- trigonal Al3PAsSb (P3m1): PBEsol hole conductivity effective mass (directional harmonic mean) 0.247 m_0, G_Hill 36.39 GPa, aggregate Young's modulus Y (VRH) 92.60 GPa, elastic constant C11 122.3 GPa, elastic constant C12 42.43 GPa
- tetragonal CsPb2Cl5, on the lattice of CsPb2Br5: PBEsol+D3 hole conductivity effective mass (directional harmonic mean) 2.401 m_0
- kappa-Al2O3: r2SCAN (remark: doubtful) hole conductivity effective mass (directional harmonic mean) 5.091 m_0
- In4GaAlN6 (Cm): PBEsol hole conductivity effective mass (directional harmonic mean) 0.251 m_0
- rhombohedral K4ScTaCl12 (R-3m): PBEsol hole conductivity effective mass (directional harmonic mean) 2.056 m_0
- cubic PbTi2SnO6 (Fm-3m): PBE hole conductivity effective mass (directional harmonic mean) 0.398 m_0
- zinc-blende CdSe, +2% biaxial strain in the (001) plane, other dimensions held: PBE hole conductivity effective mass (directional harmonic mean) 0.118 m_0, total energy per atom referenced to zero strain 5.925 meV atom⁻¹, half-trace of the in-plane stress tensor (compression negative) 1.765 GPa [experiment: unstrained CdSe (P63mc): hole mass 0.6 m_e]
- tetragonal MgY2O4 (I4/mmm): PBEsol (remark: doubtful) hole conductivity effective mass (directional harmonic mean) 1.040 m_0
- Ga3Al3As5Sb (Cm), +1% biaxial strain in the (001) plane: r2SCAN hole conductivity effective mass (directional harmonic mean) 0.185 m_0, total energy per atom referenced to zero strain 2.284 meV atom⁻¹, half-trace of the in-plane stress tensor (compression negative) 1.560 GPa
- orthorhombic Ge2N2O (Cmc21): PBEsol hole conductivity effective mass (directional harmonic mean) 1.594 m_0
- monoclinic SnWO5 (Pm): PBEsol (remark: doubtful) hole conductivity effective mass (directional harmonic mean) 2.117 m_0
- trigonal PbTi2SiO8 (P3m1), at 3 GPa: r2SCAN (remark: doubtful) hole conductivity effective mass (directional harmonic mean) 1.381 m_0